## AgCu₄Ga₃Y₂ in C222, Si_{Ga} center (4-fold site), substituted fraction x = 1/9
PET-OMat-S (machine-learned potential) results
ΔE_sub: 0.0 eV

## FeNi₂ in Cmcm, (001) slab, 5.2 Å thick
DFT-HSE06 results
theoretical energy band gap: 0.0 eV

## ErNaO₂ in R3̄m
HLE16 results
largest single-site spin moment (m_max): 2.414 μ_B

## AuCu₅ in Cmmm, (100) slab, 3.7 Å thick
r²SCAN+SOC results
remark: doubtful
workfunction: 4.8 eV

## GaNiO₄Zn in Imma, Hg_{Zn} center, substituted fraction x = 1/4
DFT-HSE06 results
total magnetic moment per cell: 4 μ_B
largest single-site spin moment (m_max): 1.262 μ_B

## La2Ir4CuSi3 in P-4m2, neutral Ir vacancy (site 2 of 3), 30-atom cell
DFT-HSE06 results
N(E) within ~0.4 eV of E_F: 0.390 states/eV per atom

## MgMnIn4Se7S in Cm
DFT-PBEsol results
mean atomic volume: 25 Å³/atom

## Be₂SSe₄Zn₃ in Cm, (010) slab, 5.7 Å thick
HISS results
electron affinity χ: 3.4 eV

## La5YAs6 in C2/m
PET-OMAD-S (machine-learned potential) results
lowest zone-centre optic mode frequency (negative when imaginary): 65.69 1/cm

## CrMn₄Nb₅ in P4/mmm, (110) slab, 6.4 Å thick
DFT-HSE06 results
remark: doubtful: it includes the strain energy of another functional's geometry
surface energy per unit area: 1.3 J/m²

## CaIrSn in P-62m, (10-10) surface, 12.4 Å film
DFT-r2SCAN results
theoretical energy band gap: 0.0 eV

## CoFe₇Mn₂ in P1
DFT-PBEsol results
mean atomic volume: 11 Å³/atom